Calculated properties

Compound	System	Theory	Remark	Initial-state Ga 1s core-level shift (CLS) from the mean Ga binding energy in the defect-free film [eV]	Initial-state ΔBE(Ga 1s) vs. the same atom without the defect [eV]
amorphous InGaZnO4 with a low mass density of 5.53 g cm⁻³	Ga atom (bonded to 4 O; 2.37 Å from the defect) at interstitial H (charge +1; as a hydroxyl; nearest metals Ga at 2.4 Å, Ga at 2.6 Å, Zn at 2.6 Å, Zn at 2.9 Å and Ga at 3.0 Å)	r²SCAN	not checked against measurements; a learned potential made the glass; without the cell's charged background, about 0.2 eV higher per unit of positive charge; with the core hole its sign may differ	0.46	0.48